Task: estimate the PBEsol result for YInSi2O7 (C2).
Answer: average electron effective mass 0.46 mₑ

Task: estimate the vdW-DF-cx result for InAlO3 (R3c).
Answer: average electron effective mass 0.29 mₑ

Task: estimate the PBEsol result for N_{i}^{×} in Hf2TiC3 (No. 164) (supercell size: 24 atoms, reference: pure elements).
Answer: defect formation energy 3.1 eV

Q: What does LDA give for YSc3In2P2N4 (C2/m)?
A: The cell volume per atom is 15 Å3/atom.

Q: What does PBE give for a (0 0 1) slab of CuAuSn (No. 139) (thickness t = 13.0 Å)?
A: The average nearest-neighbor distance is 2.746 Å, the slab thickness between the outermost nuclei is 10.59 Å and the closest atom–atom distance is 2.675 Å.

Task: estimate the MACE-MPA-0 (machine-learned potential) result for a (11-20) slab of hexagonal tungsten mononitride (No. 187) (thickness t = 7.2 Å).
Answer: surface energy σ 2.2 J/m2

Q: What does PBE give for a (11-20) slab of PtCu (No. 187) (thickness t = 5.5 Å)?
A: The electron work function is 5.1 eV.

Q: What does PBE give for a (10-10) slab of W2Mo (No. 164) (thickness t = 7.7 Å) (remark: doubtful: it includes the strain energy of another functional's geometry)?
A: The surface energy σ is 3.6 J/m2.

Q: What does PBE+D3(BJ) give for a sheet of tolbachite (CuCl2) (C2/m) (1 layer)?
A: The magnetic moment is 0.3 μB/atom.

Q: What does r2SCAN+D3(BJ) give for a sheet of HfPtS2Se2 (Pm) (1 layer)?
A: The average electron effective mass is 0.40 mₑ.

Q: What does r²SCAN give for a (1 1 0) slab of TiVGe2Si2 (No. 22) (thickness t = 8.2 Å)?
A: The surface energy σ is 2.1 J/m2.

Task: estimate the PET-OMat-S (machine-learned potential) result for a neutral Zr vacancy in rutile-type ZrO2 (P42/mnm) (24-atom cell, Zr-rich).
Answer: defect formation energy 16.6 eV